First-principles data

Formula; Case; Theory; Remark; Molecular adsorption energy (negative if bound) [eV]
clean (110) surface of tungsten; "methoxo(methyl)bis(methylcyclopentadienyl)hafnium adsorbed on a full inhibitor layer of butanethiol (bound by BuSH → C4H9S* + ½ H2; 6.1 per nm²), less one molecule per cell,, 1.48 nm² cell"; rev-vdW-DF2//r²SCAN+rVV10; "not checked against measurements; the reference layer relaxed to a lower form"; -0.63
clean (111) surface of copper; "tricarbonyl(1,3-cyclohexadiene)ruthenium adsorbed on a full inhibitor layer of pyridine (bound by pyridine → C5H4N* + ½ H2; 4.7 per nm²), 1.48 nm² cell"; r²SCAN+rVV10; not checked against measurements; -0.45
amorphous HfO2 with 6.7 OH/nm²; "tris(cyclopentadienyl)lanthanum adsorbed on a full inhibitor layer of aniline (bound by aniline + OH* → C6H6N* + H2O; 4.2 per nm²), 1.19 nm² cell"; ωB97M-V//r²SCAN+rVV10; "not checked against measurements; one patch of a glass that a learned potential made"; -1.14
clean (100)-oriented TiN surface; "(cyclopentadienyl)tris(dimethylamido)zirconium adsorbed on a full inhibitor layer of aniline (bound by aniline → C6H6N* + ½ H2; 4.5 per nm²), 1.78 nm² cell"; r²SCAN+rVV10; "not checked against measurements; its electronic state is in doubt"; -0.60
clean (0001) surface of ruthenium; "bis(acetylacetonato)dicarbonylruthenium adsorbed on a full inhibitor layer of butanethiol (bound by BuSH → C4H9S* + ½ H2; 5.7 per nm²), 1.57 nm² cell"; rev-vdW-DF2//r²SCAN+rVV10; not checked against measurements; -0.52
methylated amorphous SiO2 (a model of SiOCH), with 2.8 Si-CH3 and 1.4 OH per nm², carrying the product of O-H* + Ru(acac)2(CO)2 → O-Ru(acac)(CO)2* + Hacac; H2 adsorbed, 1.45 nm² cell; HSE06-D3(BJ)//r²SCAN+rVV10; "not checked against measurements; one patch of a glass that a learned potential made; the slab may have a lower form"; -0.39